Simulation summary

According to GGA-PBEsol, spinel MgRh₂O₄ (carriers: electrons, per-atom: 0.05) has a SC transition temperature (electron-doped, 0.05 e⁻/atom) of 1.3 K, a superconducting critical temperature T_c at an electron doping of 0.05 per atom (anisotropic theory) of 1.2 K, an electron-phonon coupling strength with 0.05 extra electrons per atom of 0.38 and a logarithmic average phonon frequency ω_log at a doping of 0.05 electrons per atom of 38.0 meV.

According to GGA-PBEsol, Ba₂Ta₂O₇ (Cmcm) (carriers: electrons, per-atom: 0.05) has a SC transition temperature (electron-doped, 0.05 e⁻/atom) of 0.1 K, a superconducting critical temperature T_c at an electron doping of 0.05 per atom (anisotropic theory) of 0.3 K, an electron-phonon coupling strength with 0.05 extra electrons per atom of 0.31 and a logarithmic average phonon frequency ω_log at a doping of 0.05 electrons per atom of 24.9 meV.